Simulation summary

compound  system  functional  remark  isotropic hyperfine parameter a of ¹⁸⁹Os [MHz]
α-Al$_2$O$_3$  $\mathrm{Os_{Al}}$ defect, charge -2, spin 1/2, about C1 symmetry, nucleus: Os with 6 O at 2.08 to 2.39 Å, part of the defect and with the most spin  DD-PBE0 on HSE06 geometries  transition-metal guests' couplings missed their lab check; this charge is never the stable one; much of the isotropic part may be the PAW potential's error; the PAW potential made test molecules' isotropic parts too large; the orbital term is left out, and may be large; the isotropic part lacks core polarization  733